compound & case & theory & result \\
\hline
monoclinic (P21/c) Hf0.5Zr0.5O2 with Nb on 12.5% of the cation sites and compensating vacancies on 3.12% of the cation sites & stress-free, one quasi-random Zr14Hf13Nb4O64 cell & r2SCAN+rVV10 & average Bader charge of Nb 2.85 e; average Bader charge of Hf 2.72 e; average Bader charge of Zr 2.68 e; average Bader charge of O -1.32 e \\
Nb:ZrO$_2$, monoclinic P21/c, with Nb on 12.5% and compensating vacancies on 3.12% of the cation sites & zero external stress, random alloy modelled by one Zr$_{27}$Nb$_4$O$_{64}$ SQS & r2SCAN+rVV10 & average Bader charge of Nb 2.85 e; average Bader charge of Zr 2.68 e; average Bader charge of O -1.31 e \\